{"compound": "Ga2InLi2Ge2P", "space_group": "P3m1", "method": "vdW-DF3-opt2", "enthalpy of formation [eV atom⁻¹]": -0.27}
{"compound": "Al2AgSbTe2", "space_group": "I-4m2", "method": "an optimally tuned hybrid (PBE-based, with a spin-orbit correction)", "calculated band gap indirectness (E_dir − E_g) from the optimally tuned hybrid [eV]": 0.00}
{"compound": "Ni5SiO8", "space_group": "C2/m", "system": "double counting: following, bands: r2scan, kelvin: 600, wavelength: 633", "method": "r2SCAN+DMFT at 600 K with no U on the anions", "remark": "as a metal, which may be false", "paramagnetic band gap in the DMFT optical calculation [eV]": 0.0, "reflectivity at 633 nm (DMFT) [%]": 20, "DMFT absorption coefficient at 633 nm [per μm]": 18.1, "optical spectral weight ratio SW_DMFT/SW_band (0.5 eV cutoff) [%]": 12, "α_sol (flat metal surface, DMFT) [%]": 79, "DMFT luminous transmittance of a 10 nm thick metallic film [%]": 69}
{"compound": "silicon disulfide (SiS2)", "space_group": "P4_2/nmc", "method": "HSE06", "net spin moment [μB per atom]": 0.00}
{"compound": "MnNiMgF6", "space_group": "P4_2nm", "method": "r2SCAN+U", "V/N [Å³ per atom]": 11.7}
{"compound": "Sn2SbO6", "space_group": "P4_2/mnm", "method": "r2SCAN+rVV10", "spectral width of the transparent region above the lowest plasmon frequency [eV]": 0.32, "hyperbolic bandwidth [eV]": 0.00, "C* value in CIELAB colour space": 22, "L*": 41, "CIE a*": 7, "b*": 20}
{"compound": "VTaO4", "space_group": "I4_1md", "method": "r2SCAN+U+rVV10", "G [GPa]": 105, "Young's modulus [GPa]": 274}
{"compound": "Nb2Cu3O8", "space_group": "P-1", "method": "r2SCAN+U with the gap of HSE06, with independent particles", "extinction coefficient κ of the film at a wavelength of 193 nm": 1.23, "film refractive index at 193 nm": 2.62}
{"compound": "ordered Sn0.5Ge0.5Te", "space_group": "P2_1/m", "method": "r2SCAN+rVV10", "κ_L along a at 300 K (BTE, r2SCAN) [W/mK]": 0.61, "b-axis κ_l at T = 300 K obtained by solving the BTE with the r²SCAN functional [W/mK]": 2.95, "c-axis lattice thermal conductivity at 300 K from the Boltzmann transport equation with r2SCAN [W/mK]": 1.43, "phonon mean-free-path at a normalised accumulated thermal conductivity of 0.5 at 300 K (Peierls–Boltzmann equation, r²SCAN) [nm]": 12.2, "isotropic average of the lattice thermal conductivity tensor at 300 K without isotopic disorder (phonon Boltzmann equation, r2SCAN meta-GGA) [W/mK]": 1.71, "r2SCAN BTE 4ph share of heat-carrying phonon scattering at T = 300 K [%]": 19.0}
{"compound": "Bi3In", "space_group": "P4/nmm", "method": "r2SCAN+rVV10", "enthalpy of formation [eV atom⁻¹]": 0.07}
{"compound": "InCo4Sc", "space_group": "F-43m", "method": "revTPSS", "maximum local moment m_max [Bohr magnetons]": 1.27, "saturation magnetic polarisation J_s [T]": 0.67, "magnitude of the spin polarisation P at the Fermi energy [%]": 58, "ferromagnetic stabilization energy relative to the lowest competing magnetic order [meV per magnetic atom]": 28}
{"compound": "Ta2CaS4", "space_group": "Pnnm", "method": "HSE06", "calculated min. direct gap [eV]": 1.54}